DFT results

| Crystal | Space group | System | Theory | Remark | Result |
|---|---|---|---|---|---|
| Al2O3(0001) (α phase, hydroxylated, terminal OH: 5.1 nm⁻², bridging OH: 5.1 nm⁻²) | - | surface Al atom (bonded to 4 O, and to O of the adsorbate; 1.5 Å below the adsorbate-free surface's top heavy atom) beside intact adsorbed acetylacetone (enol), coverage 0.73 per nm² | r²SCAN ΔSCF on r²SCAN+rVV10 geometries | a bond of the surface opens | Al 2p3/2 chemical shift referenced to the substrate's own Al 2p3/2 line 0.45 eV; ΔBE_initial(Al 2p3/2) vs. substrate peak 0.15 eV; final-state relaxation term in BE(Al 2p3/2) − BE(substrate Al 2p3/2) 0.30 eV |
| Ga adatom on W(110) | - | - | transition-state theory on RPBE with r²SCAN+rVV10's prefactor | the same calculation in r2SCAN+rVV10 missed its lab check on barriers | hopping rate per path in the easiest direction at 25 °C 510000 s⁻¹; hopping rate per path in the easiest direction at 100 °C 1.2e+07 s⁻¹; hopping rate per path in the easiest direction at 250 °C 4.2e+08 s⁻¹; hopping rate per path in the easiest direction at 400 °C 3.1e+09 s⁻¹ |
| bare monoclinic HfO2(-111) | - | reaction SiCl4 → SiCl3* + Cl* (dissociative adsorption), 1.31 nm² cell | rev-vdW-DF2//r²SCAN+rVV10 | not checked against measurements | E_ads before reaction (negative = bound) -1.46 eV; energy of reaction, from isolated reactants to product -2.21 eV; product energy referenced to the separated reactants, at the energetically preferred site found -2.43 eV |
| monoclinic zirconia | P21/c, no. 14 | pair made of titanium substituting for zirconium and fluorine substituting for oxygen (Ti_Zr–F_O), charge -1, spin 1, on the O site with 3 Zr at a mean 2.09 Å, about C1 symmetry, nucleus: O with 3 Zr at 2.12 to 2.18 Å and 1 Ti at 2.27 Å, 2.27 Å from the atom with the most spin | DFT-HSE06 | - | isotropic ¹⁷O hyperfine constant A_iso 1.05 MHz; electron–nuclear dipolar coupling constant T for ¹⁷O (A∥ = A_iso + 2T) 0.94 MHz; spin density integrated over the atom's Voronoi cell 0.037 electrons; site-projected net spin of p character (PAW sphere) 0.004 electrons |
| perovskite-phase SrTiO3 with Na occupying 1 of the Sr sites and Nb occupying 1 of the Ti sites in 8 formula units | - | one quasi-random cell, stress-free, space group Cm, pseudocubic axes a ≤ b ≤ c, single domain at 0 K and fixed strain | r²SCAN+rVV10 with PBEsol's Born charges and ε∞ | this method missed its lab check; a very soft mode makes the permittivity uncertain along one axis; the cell is polar, so this may be a frozen ferroelectric's response; its force constants are noisier than usual; omits the quantum motion that keeps real SrTiO3 non-polar | smallest principal component of the static permittivity tensor 90.0; median eigenvalue of the static permittivity tensor ε_s 127; largest eigenvalue of the static dielectric tensor 193 |
| ZnTe (space group F-43m) doped with 2.8×10²⁰ cm⁻³ Cl occupying 1.56% of the Te sublattice | - | periodic array of neutral dopants, at the undoped r2SCAN+rVV10 lattice, no spin-orbit coupling | TASK on r²SCAN geometries | not checked against measurements | Fermi velocity relative to that of the undoped band, corrected for supercell zone folding 0.98; fraction of spectral weight remaining in the unfolded band at the Fermi surface (FS) 96 %; Cl band character at E_F 1.1 %; fraction of the band on the replaced host atom prior to doping, at the Fermi surface 0.7 % |
| HfAl2O5 in non-crystalline form | - | one Ar atom, at one cell's bottleneck, in a ring of 4 Al, 1 Hf and 5 O atoms, centred 1.89 Å from the nearest atom of the undisturbed glass, closest contact Ar to Al 2.35 Å | r²SCAN+rVV10 | not checked against measurements; a learned potential made the glass; bonds of the glass change; one of the path's saddles is unconfirmed, so the barrier may be too low | activation energy for permeation, from the gas phase to the top of the easiest path through the glass 4.91 eV; diffusion barrier (highest point on the lowest-barrier path through the glass, relative to the lowest-energy site) 3.84 eV; ΔZPE (permeation barrier) 0.04 eV |
| a-In-Ga-O (cation ratio In:Ga = 2:1) | - | O atom (bonded to 3 In and 1 Ga; 3.61 Å from the defect) at interstitial H (charge +1; as a hydroxyl; nearest metals In at 2.5 Å, In at 2.6 Å, In at 2.8 Å, Ga at 2.8 Å and In at 3.1 Å) | DFT-r2SCAN | not checked against measurements; a learned potential made the glass; without the cell's charged background, about 0.2 eV higher per unit of positive charge; with the core hole its sign may differ | O 1s BE shift (initial state only) vs. mean O BE of the defect-free film 0.13 eV; O 1s BE shift (initial state only, same atom, defective minus pristine) 0.24 eV |
| an O vacancy near the interface of HfO2 on GaAs(110) | - | 3.2 Å into the amorphous HfO2 from interface 1, the upper (110) face of GaAs against HfO2, at a site bonded to 4 Hf | TASK | one site in one model; a lower structure may be missing; the same calculation in HSE06 missed its lab check | U_eff = E(q+1) + E(q−1) − 2E(q) at q = +1 0.05 eV |
| reaction Rh(CH2CHCH2)(CO)2* → Rh(CH2CHCH)(CO)2* + H* on Si-terminated MnP-type RhSi(011) (axes b < a < c) precovered with 12.6 H per nm² | - | 1.58 nm² cell | rev-vdW-DF2 | the layer rearranges into a higher form than its reference, and a lower one may exist | transition-state C–H bond length for the bond being broken 1.80 Å; rigid-slab imaginary frequency at the first-order saddle point, given as a positive number 577 cm⁻¹; total net Bader charge of the adsorbed species in the TS geometry -1.12 e; change in forward activation energy on including zero-point energy -0.23 eV |
| H/Si(110) at 1 ML coverage (one H atop each surface Si) | - | gain peak (mostly the Si-H stretch of SiH bonded to three Si; the lower in wavenumber of 2 such) in the infrared difference spectrum (after less before, reacting groups only, field normal to the surface, 20 cm-1 line width) of the step Si-H* + SiMe3(NMe2) → Si-SiMe3* + HNMe2, 1.3 nm² cell | r²SCAN+rVV10 | not checked against measurements; the product may have lower forms | IR band strength gained per cell, quoted for a single line with the same peak height 5.4 km/mol |
| amorphous InGaZnO_x (In/Ga/Zn molar ratio 4/1/1) | - | In atom (bonded to 5 O; 2.89 Å from the defect) at an O vacancy holding two H (charge 0; as two H on metals; the missing O was bonded to 3 In; nearest metals In at 2.1 Å, In at 2.2 Å, In at 2.2 Å, In at 3.0 Å and In at 3.4 Å) | DFT-r2SCAN | not checked against measurements; a learned potential made the glass; with the core hole its sign may differ | In 1s BE shift (initial state only) vs. mean In BE of the defect-free film 0.36 eV; In 1s BE shift (initial state only, same atom, defective minus pristine) -0.09 eV |
| Fe | Im-3m | interstitial Cl, ferromagnetic, most stable site, Cl next to 6 Fe | RPBE | rough, from a coarse k-mesh | V_rel 26.4 Å3 |
| perovskite-type SrZrO3 with 1 Ca on the Zr sublattice and 1 vacancy on the O sublattice per 8 formula units | - | lowest arrangement found, stress-free, space group P1, pseudocubic axes a ≤ b ≤ c, single domain at 0 K and fixed strain | DFT (LDA) | the same calculation in r2SCAN+rVV10 missed its lab check; a very soft mode makes the permittivity uncertain along one axis; the cell is polar, so this may be a frozen ferroelectric's response | ⟨ε_s⟩ 35.8; ε_s along a 42.0; static ε_r along b 35.8; static relative permittivity along the c axis 29.5 |
| GaSb (F-43m) with a substitutional tin concentration of 1.1×10²¹ cm⁻³ (6.25% of the gallium sublattice) | - | periodic array of neutral dopants, at the undoped r2SCAN+rVV10 lattice, site symmetry -43m | DFT-r2SCAN | not checked against measurements | average Sn nearest-neighbor distance 2.814 Å; off-centre displacement of tin 0.00 Å; mean nearest-neighbour distance at the substitution site in the pristine host 2.643 Å |
| ligand-transfer intermediate in the gas-phase reaction MoH(O)2Br + BH3 → MoH2(O)2 + BH2Br | - | singlet, with both the old and the new bonds | ωB97X-D3(BJ) | - | Mo-Br bond length (bond that breaks during the reaction) 2.56 Å; Mo-Br MBO (bond broken on reaction) 0.61; B-H bond length (bond that breaks during the reaction) 1.24 Å; B-H MBO (bond broken on reaction) 0.79; Mo–H separation for the bond created by the reaction 2.15 Å; MBO of the Mo–H bond that forms in the reaction 0.17 |